Simulation summary

| Formula | Space group | Case | measured | Functional | Calculated VBM–CBM gap [eV] |
|---|---|---|---|---|---|
| Sn3TeSe8 | R-3m, #166 | sheet, thickness of 2 layers | - | r2SCAN+D3(BJ) | 0.32 |
| Nb5In | P4/mmm | (101) surface, 9.6 Å film | - | HSE06 | 0.00 |
| (100) Mn2AlSi surface | I4/mmm, #139 | 3.7 Å thick film | - | HISS | 0.00 |
| Fe8Au | C2/m, #12 | - | - | HSE06 | 0.00 |
| (10-10) PdPtSb2 surface | P-3m1, #164 | 10.7 Å thick film | - | rev-vdW-DF2 | 0.00 |
| Sr2Zn6Ga3 | - | (10-10) film, ca. 13 Å thick, in the ordered crystal's own setting, outermost Ga sites occupied by In | - | HSE06 | 0.00 |
| Mg2AuAg | Fm-3m, #225 | - | - | r2SCAN+SOC | 0.00 |
| BeZnS2 | Cm | - | - | WC | 2.88 |
| Cu2CdGeSe2S2 | Fmm2, #42 | - | - | HSE06 | 1.26 |
| (001) WPt8 surface | I4/mmm, #139 | 5.8 Å thick film | - | PBEsol | 0.00 |
| (100) CsCuSe surface | Cmcm, #63 | 10.9 Å thick film | - | r2SCAN+rVV10+SOC | 1.20 |
| (110) double perovskite Ba2CaTeO6 surface | - | 11.8 Å thick film | - | HSE06 | 3.81 |
| (110) BaCrO4 surface | I41/amd, #141 | 11.1 Å thick film | bulk BaCrO4 (Pnma): band gap 2.6 eV | AM05 | 2.49 |
| ordered Y2Ni4Al0.5Ga0.5Ge3 | I-42m, #121 | - | - | N12 | 0.00 |
| (11-20) Co3PtNi2 surface | P3m1, #156 | 3.8 Å thick film | - | HSE06 | 0.00 |
| CoCu4NiAl6 | P2/m, #10 | - | - | r2SCAN | 0.00 |